[RPBE//rev-vdW-DF2] decomposition of surface-bound CH₂C(C)CH₂ to surface-bound CH₂C(C)CH and hydrogen adatom on Ru(10-11): intrinsic activation energy of the surface step, from the adsorbed reactant = 0.71 eV